DFT results

calcium chloride (Fd3̄m, #227) by LDA → net moment 0.0 μB/atom